Computed values

the elementary step Si2H6* → SiH3SiH2* + H* on Si-covered Mo(321) with 5.4 preadsorbed Si atoms per nm² (lateral cell area: 1.11 nm²) was studied in optB88-vdW//rev-vdW-DF2 (remark: the same calculation in rev-vdW-DF2 missed its lab check on clean surfaces' barriers; an adsorbate has partly split; it may split as it lands), where its forward activation barrier from the adsorbed reactant equals 0.18 eV. Within ωB97M-V//r²SCAN+rVV10, the reaction Ni* + 2 HCl(g) + 2 CO(g) → Ni vacancy holding 2 H + NiCl2(CO)2(g) at a top Ni atom (originally bonded to 5 O) on clean NiO(100) (A = 1.38 nm² per surface cell) (remark: not checked against measurements) is found to have an overall reaction energy per removed atom of -0.27 eV. wurtzite AlN with Dy on 25% of the cation sites (stress-free, one quasi-random Al36Dy12N48 cell, uniform polarization reversal through the layered hexagonal structure) was studied in PBEsol (remark: the same calculation in r2SCAN+rVV10 missed its lab check; real films switch at far lower fields), where its intrinsic coercive field from max. dE/dP along the path, forward switching equals 23.8 MV/cm and its theoretical intrinsic coercivity from the steepest slope of the polarization-reversal path, backward equals 21.8 MV/cm. Within r²SCAN+rVV10//rev-vdW-DF2, the reaction N2O* → NO* + N* on Ir(111) precovered with 1.9 (Cp) per nm² (1.61 nm² cell) (remark: the same calculation in rev-vdW-DF2 missed its lab check on clean surfaces' barriers; the layer has a lower arrangement that the search missed; the barrier may be too high, as the path starts above the reactants' lowest state; counts from the reactant's rearranged layer; the top may be too high, as its layer is in a higher form than the reactant's; the clean surface's cell may differ in width) is found to have a ΔΔE_TS (covered − clean, each vs. gas phase) of 0.13 eV. an extra Au atom in organosilicate glass (SiCOH) with one methyl group to each Si (energetically preferred site of each cell, arithmetic mean over cells) was studied in HSE06 on r²SCAN geometries (remark: not checked against measurements; the glass is a bond-switching model), where its double donor level (+2/+1) above Ev equals 0.04 eV, its donor level (+1/0) above Ev equals 3.16 eV and its acceptor level (0/-1) above Ev equals 3.83 eV. The Li-S pair (Li_Ga–S_N) in wurtzite GaN (P6_3mc, #186) (charge 0, spin 1/2, about Cs symmetry, nucleus: Ga with 4 N at 1.92 to 1.97 Å, 1.97 Å from the atom with the most spin) was studied in HSE06 (remark: the isotropic part lacks core polarization), where its Fermi contact term for ⁶⁹Ga equals -94.3 MHz and its ⁶⁹Ga anisotropic hyperfine parameter b (A∥ = a + 2b) equals 3.34 MHz. Within LDA, vacancy-compensated Y-doped Pca2₁ HfO2, Y on 6.25% of cation sites and vacancies on 1.56% of O sites (film orientation (111), biaxial strain -3%, one Hf30Y2O63 SQS, switching path: uniform, polar ↔ spacer layer swap) (remark: the same calculation in r2SCAN+rVV10 missed its lab check; real films switch at far lower fields) is found to have an intrinsic coercive field from max. dE/dP along the path, forward switching of 9.8 MV/cm and a theoretical intrinsic coercivity from the steepest slope of the polarization-reversal path, backward of 8.1 MV/cm. Within harmonic transition-state theory on optB88-vdW//rev-vdW-DF2, AlCpCl2* → AlCpCl* + Cl* on the Al/Ir-terminated IrAl(110) surface (remark: the same calculation in rev-vdW-DF2 missed its lab check on barriers; an adsorbate's ring lies on the surface, and has nearly left its metal; the saddle has no imaginary mode on a rigid slab) is found to have a log₁₀ of the forward rate constant kf (s⁻¹) at 200 °C of 8.2, a log₁₀ of the forward rate constant kf (s⁻¹) at 300 °C of 8.9, a log₁₀ of the forward rate constant kf (s⁻¹) at 400 °C of 9.5 and a lg(k_rev/s⁻¹) at 300 °C, site-normalised, unit coverages of 9.0. Within r²SCAN on HSE06 geometries, the Y-vacancy pair (Y_Ge–V_O) in α-quartz GeO2 (P3_121, #152) (charge 0, spin 1/2, about C1 symmetry, nucleus: O with 2 Ge at 1.79 to 1.82 Å and 1 Y at 2.62 Å, part of the defect, 1.82 Å from the atom with the most spin) (remark: this charge is never the stable one; in a test radical the isotropic part was over 25% off the all-electron value) is found to have a ¹⁷O isotropic hyperfine coupling constant of -61.8 MHz and a ¹⁷O dipolar hyperfine coupling T (A∥ = a_iso + 2T) of -21.4 MHz. Within HSE06, the Be-vacancy pair (Be_Ga–V_As) in ZB GaAs (spin magnetic moments of 1 and 0 μB in charge states -1 and -2, respectively) (remark: one charge is never the lowest (negative U); the pair isn't bound at some charges; one vibration describes it poorly; from an extrapolated curve; such barriers missed their lab check, and real ones can be far lower) is found to have a classical h⁺ capture barrier (CCD curve crossing, q_initial = -2) of 2.41 eV. the wet chemical oxidation of the Si-Si bond of Si(SiH3)(OH)2-SiH3 (Si cluster model) with aqueous HOCl (3 addl. explicit H2O, 1 M etchant, alt. path (not lowest found), stepwise oxidation) was studied in r²SCAN-D4/SMD//B3LYP-D4 (remark: this method missed its lab check; only the oxidant's O transfer was searched, and its Cl transfer may be much faster), where its ΔG‡(25 °C, largest rise from reactants or any earlier minimum) equals 54.2 kJ/mol. Within LDA on r²SCAN+rVV10 geometries, a free-standing (0001) film of 7 cation layers cut from wurtzite (P63mc) ZnO (2×2 cell, with 2 × (OH⁻ added on the positive face and H⁺ added on the negative face), doped with 1 Be for Zn per 36 Å² cell, dopants in the middle layers) (remark: not checked against measurements; sensitive to the arrangement of H; its sign can depend on which middle layer the dopants took) is found to have a ΔE_vac(doped) − ΔE_vac(undoped) with ΔE_vac taken as positive minus negative polar face of 0.16 eV. Within r²SCAN, an O atom (bonded to 3 Ga; 3.87 Å from the defect) at interstitial H (charge -1; as H on metal; nearest metals Ga at 1.5 Å, Ga at 2.7 Å, Ga at 2.8 Å, Ga at 2.9 Å and Ga at 3.1 Å) in amorphous In-Ga oxide (In:Ga = 1:5) (remark: such values missed their lab check; a learned potential made the glass; usually not the lowest form at this charge) is found to have a C_Q(¹⁷O) of 5.39 MHz and an electric field gradient asymmetry parameter of 0.79. Within r²SCAN+rVV10, the reaction Al-O + H2 → Al-H + H-O of one molecule with one Al-O bond in LaAlO3 glass (at one 1.78 Å bond picked for a low transition state, with the attacked Al bonded to 4 O, and the leaving O to 3 Al and 1 La at angles of 91°, 92° and 175° to the bond, at the transition state) (remark: a learned potential made the glass; the attacked bond doesn't fully break) is found to have a Bader effective charge of the Al being attacked of 2.47 e, a Bader charge on the leaving O atom of -1.52 e, a Bader charge q of the attacking H from the incoming molecule of -0.54 e and a QTAIM charge of the transferred H atom of 0.40 e. initially clean Pd(111) after adsorption of 7.6 Br atoms per nm² (A = 0.79 nm² per surface cell) was studied in r²SCAN+rVV10 (remark: a rebuilt layer, which a real surface needn't reach; from a provisional projection; its electronic state is in doubt; r2SCAN+rVV10's magnetism here may be an artefact), where its average ICOHP of the intact Pd–Pd back bonds before surface modification, for a lifted surface Pd that binds 4 added Br equals -0.96 eV and its mean ICOHP of the surviving back bonds to palladium after modification, for a lifted surface palladium atom bonded to 4 of the added bromine atoms equals -0.13 eV. Within rev-vdW-DF2//r²SCAN+rVV10, the ligand transfer F* + Ga(CH3)3 → CH3* + GaF(CH3)2, which hands CH3 to a top In atom (originally bonded to 6 F) on InF3(01-12) slab (A = 1.17 nm² per surface cell) (remark: not checked against measurements) is found to have an E_rxn, isolated reactants to isolated products of -0.01 eV, a ΔE from separated reactants to adsorbed products, prior to desorption of -1.26 eV and a product desorption energy of 1.25 eV. Within optB88-vdW//rev-vdW-DF2, the reaction Si2Cl6* → SiCl2SiCl3* + Cl* on Si-terminated C54-TiSi2(111) precovered with 8.8 Si per nm² (1.36 nm² cell) (remark: not checked against measurements) is found to have a ΔrE for separately adsorbed species of -0.59 eV. Within r²SCAN+rVV10, the reaction O-TaCl4* + H2O → O-TaCl3(OH)* + HCl (co-reactant's ligand exchange; following O-H* + TaCl5 → O-TaCl4* + HCl; the grafted Ta is bonded to one O and two OH of the surface) on hydroxylated α-Al2O3(0001) with 15.3 bridging OH per nm² (lateral cell size 1.37 nm²) is found to have a saddle-point distance R(H···Cl) of the bond formed in the reaction of 1.86 Å, a saddle-point distance R(Ta···O) of the bond formed in the reaction of 2.22 Å, a TS bond length of the scissile O-H bond of 1.02 Å and a TS bond length of the scissile Ta-Cl bond of 3.38 Å. Within r²SCAN, manganese substituting for Sc at the Σ3 (112)[1-10] symmetric tilt grain boundary in L1₂ Al3Sc (areal solute density 0.61 atoms/nm²) is found to have a minimum Mn-Al internuclear distance of 2.64 Å, a grain boundary expansion relative to the clean boundary, measured along the boundary normal of -0.06 Å and a manganese solute magnetic moment of 3.13 Bohr magnetons. Within r²SCAN, Fe on Ti's site in Ti (P63/mmc) (remark: not checked against measurements) is found to have a heat of solution of Fe from bulk iron of 0.48 eV. Within transition-state theory on PBEsol with r²SCAN+rVV10's prefactor, a lone Zn ad-atom on Ru(0001) (remark: the same calculation in r2SCAN+rVV10 missed its lab check on barriers; only a scale, as the barrier is under 3 kT) is found to have a per-path rate constant for hopping in the lowest-barrier direction at 250 °C of 2.1e+11 s⁻¹ and a per-path rate constant for hopping in the lowest-barrier direction at 400 °C of 3.4e+11 s⁻¹. Zn on Sn's site next to a vacancy of O in rutile SnO2 (P42/mnm) (in its lowest form at each charge) was studied in HSEsol (remark: the supercell may bias an open shell's anisotropy; not checked against measurements), where its dE_f/dε_∥ ((001) biaxial strain, tension positive, charge state +1, EF = E_VBM) equals -26 meV/%, its lowest slope of formation energy vs. tensile strain among defect orientations, uniaxial stress along [100], charge +1, Fermi level at the valence band maximum equals -8 meV/% and its max. dE_f/dε over orientations (uniaxial stress ∥ [100], tensile ε > 0, q = +1, EF = E_VBM) equals -2 meV/%. the aqueous cleavage of the Si-N bond of Si(NH2)3-NH2 (a cluster model of silicon nitride) by H3PO4 with H3O⁺ (3 further explicit waters, etchant at 1 mol/L, its parts already together, associative path) was studied in r²SCAN-D4/SMD//B3LYP-D4 (remark: this method missed its lab check; ωB97M-V's Si-N barriers are far below those from measured etch rates), where its ΔG‡(25 °C, largest rise from reactants or any earlier minimum) equals 56.6 kJ/mol and its log₁₀(k_TST/s⁻¹) per bond (25 °C, [preassociated etchant] = 1 M) equals 2.9. Within r²SCAN on r²SCAN+rVV10 geometries, γ-InSe (R3m) with As on 6.25% of the Se sites (1.1×10²¹ cm⁻³) (bulk layered crystal, periodic array of neutral dopants, site beside 3 In (in its layer's lower half, along z), at the undoped r2SCAN+rVV10 lattice, site symmetry 3m, no spin-orbit coupling) (remark: the same calculation in HSE06 missed its lab check; another form is close in energy, and other methods may prefer it; the mass is rough, as the band is strongly mixed) is found to have an optical effective mass of the valence-band holes of 0.704 m0 and an unscreened Drude plasma energy of 1.44 eV.